DFT results

Task: estimate the HSE06 (partly with r2SCAN force constants) + T-matrix and Boltzmann transport result for V on Si's site in 4H-SiC in P63mc (4H polytype, quasi-cubic (k) Si site, charge +1, no free-carrier scattering, 1e20 defects/cm³) (remark: the same calculation in r2SCAN missed its lab check on dopants that give free carriers; the defect's scattering is probably a little low; from a small supercell, whose images affect the defect strongly).
Answer: mean phonon-defect scattering rate (2 THz) 0.18 ns⁻¹, mean phonon-defect scattering rate (3 THz) 0.97 ns⁻¹, mean phonon-defect scattering rate (4 THz) 3.6 ns⁻¹, mean phonon-defect scattering rate (6 THz) 56 ns⁻¹, mean phonon-defect scattering rate (8 THz) 130 ns⁻¹ and mean phonon-defect scattering rate (12 THz) 61 ns⁻¹

Task: estimate the r2SCAN + T-matrix and Boltzmann transport result for interstitial Fe (Fe_{i}) in IGZO in No. 160 (ordered structure, charge state +3, 5 unpaired electrons, free-carrier scattering neglected, defect concentration 1 × 10²⁰ cm⁻³) (remark: this method missed its lab check on dopants that give free carriers; the defect's scattering is probably a little low; leaves out scattering by the defect's spin or reorientation; the real, disordered material conducts heat much less well).
Answer: mean phonon-defect scattering rate (0.5 THz) 0.059 ns⁻¹, mean phonon-defect scattering rate (1 THz) 1.0 ns⁻¹, mean phonon-defect scattering rate (1.5 THz) 7.8 ns⁻¹, mean phonon-defect scattering rate (2 THz) 110 ns⁻¹, mean phonon-defect scattering rate (3 THz) 130 ns⁻¹ and mean phonon-defect scattering rate (4 THz) 160 ns⁻¹

Task: estimate the HSE06 (partly with r2SCAN force constants) + T-matrix and Boltzmann transport result for substitutional Fe on the Ga site (Fe_{Ga}) in corundum-type gallium sesquioxide (charge q = 0, 2S = 5, n_def = 1×10²⁰ cm⁻³) (remark: the same calculation in r2SCAN missed its lab check; leaves out scattering by the defect's spin or reorientation).
Answer: mean phonon-defect scattering rate (1.5 THz) 0.038 ns⁻¹, mean phonon-defect scattering rate (2 THz) 0.13 ns⁻¹, mean phonon-defect scattering rate (3 THz) 0.85 ns⁻¹, mean phonon-defect scattering rate (4 THz) 3.5 ns⁻¹, mean phonon-defect scattering rate (6 THz) 2.9 ns⁻¹ and mean phonon-defect scattering rate (8 THz) 7.9 ns⁻¹